* rock-salt InP (Fm-3m), (100) surface: DFT-r2SCAN r2SCAN E_ads(NH₃, molecular) -0.57 eV
* (010)-oriented B33 nitinol surface (Cmcm, no. 63): DFT-r2SCAN r2SCAN E_ads(NH₃, molecular) -1.19 eV
* (001)-oriented LaSbTe surface (P4/nmm, no. 129): DFT-r2SCAN r2SCAN E_ads(NH₃, molecular) -0.88 eV
* (121)-oriented Ni₄P₄Y₃ surface (Immm, no. 71): DFT-r2SCAN r2SCAN E_ads(NH₃, molecular) -1.04 eV